Computed values

[ωB97M-V//ωB97X-D3(BJ)] gas-phase dissociation LaEtCl2⁺ → LaCl2 + C2H5⁺ (remark: not checked against measurements): fragmentation energy at 0 K = 3.19 eV
[optB88-vdW//rev-vdW-DF2] cyclo[C(CH2CH3)CH2CH2CHCHCH] adsorbed on Mo(111) (remark: the same calculation in rev-vdW-DF2 missed its lab check): energy of adsorption (negative = exothermic) = -2.48 eV, ΔE_form (ref. CH4(g) and H2(g)) = 5.10 eV
[HSE06] m-HfO2, Ir on the Hf site (Ir_Hf), total magnetization (μB): 1 for q = -4, 0 for q = -5, metastable minimum for q = -5 (remark: one charge is never the lowest (negative U); an unsure charge correction; such barriers missed their lab check, and real ones can be far lower): classical thermal barrier for electron capture from the 1D configuration-coordinate model, starting charge state -4 = 0.13 eV, Marcus barrier height for electron trapping at the defect with charge -4 = 0.13 eV
[rev-vdW-DF2 with HSE06 band edges] wurtzite CdS (space group P63mc), Mo on Cd's site, with the pure elements as reservoirs (remark: not checked against measurements): defect formation energy at mid-gap = 1.91 eV, energetically most favorable charge state, Fermi level halfway between VBM and CBM = 2 e
[HSE06 on r2SCAN geometries] a-InGaZnO4 (cooling rate 270 K/ps), O atom (bonded to 2 In and 1 Zn; 2.80 Å from the defect) at an O vacancy holding one H (charge -1; as H on metal; the missing O was bonded to 1 In, 1 Ga and 2 Zn; nearest metals Ga at 1.9 Å, Zn at 2.4 Å, Zn at 2.5 Å, In at 2.9 Å and Ga at 3.4 Å) (remark: such values missed their lab check; a learned potential made the glass; it may ionize in a larger cell; metals trap two of the electrons, and in HSE06 such forms are almost never as stable as charge +1): C_Q (e²qQ/h) of ¹⁷O = 5.70 MHz
[r2SCAN+rVV10] WCl6 adsorbed on bare cubic TaN(100), distorted, coverage 0.65 per nm², intact (remark: the thin slab distorts; the surface is metastable, as it has a lower form; at best metastable, as a reacted form is lower in r2SCAN+rVV10): energy cost of deforming the surface to its adsorbed geometry = 0.72 eV, E_def(adsorbate) = 3.21 eV, ΔE_int of the deformed adsorbate and slab = -10.07 eV, ΔEc,nl on adsorption (nonlocal dispersion term) = -0.78 eV
[transition-state theory on RPBE//r2SCAN+rVV10] clean Si(001)-(2×1) with a subsurface Ga atom under the reaction site, reaction AsH3(g) → AsH2* + H* (dissociative adsorption) at the two atoms of one dimer (bare Si and bare Si), slab model with a 2.36 nm² lateral cell (remark: r2SCAN+rVV10 missed its lab check on barriers; the adsorbed state is at another site): log10 k (s⁻¹) for barrier crossing from the adsorbed state, 400 °C = 9.0, log10 k (s⁻¹) for barrier crossing from the adsorbed state, 600 °C = 9.8, log10 k (s⁻¹) for barrier crossing from the adsorbed state, 800 °C = 10.4, log10 k (s⁻¹) for barrier crossing from the adsorbed state, 1000 °C = 10.7
[CCSD(T)//ωB97X-D3(BJ)] gas-phase dissociative electron attachment e⁻ + Me2O → OCH3⁻ + CH3, parent molecule: dimethyl ether (remark: not checked against measurements): 0 K thermochemical threshold energy = 1.98 eV
[PBE0-D3(BJ)/SMD//B3LYP-D4 with 12 explicit outer waters] aqueous half-reaction [Cu(C4H4NO2)(H2O)4]⁺ + e⁻ ⇌ [Cu(C4H4NO2)(H2O)] + 3 H2O, ligand, in any protonation state: succinimidate (remark: the method's mean absolute error on like measurements is 0.19 V): standard-state reduction potential referenced to SHE = 0.42 V
[r2SCAN+rVV10] zinc-blende InSb, Si on the Sb site (Si_Sb): QTAIM charge of the Si atom with the defect in the -1 charge state = -0.42 e
[harmonic transition-state theory on RPBE//rev-vdW-DF2] Mo(CO)2(ads) → Mo(CO)(ads) + CO(ads) on Mo3Si(110) with Si termination (remark: no saddle, as the path falls straight to the products): log10 of the forward rate constant in s⁻¹ at 200 °C = 6.2, log10 of the forward rate constant in s⁻¹ at 300 °C = 7.3, log10 of the forward rate constant in s⁻¹ at 400 °C = 8.0, log10 of the site-normalized backward rate constant in s⁻¹ at unit coverages, 300 °C = 8.2
[CCSD(T)//ωB97X-D3(BJ)] the gas-phase dissociative ionization e⁻ + CH3CHF2 → CH3CF2 + H⁺ + 2 e⁻, parent molecule: 1,1-difluoroethane: 0 K thermochemical threshold energy = 17.90 eV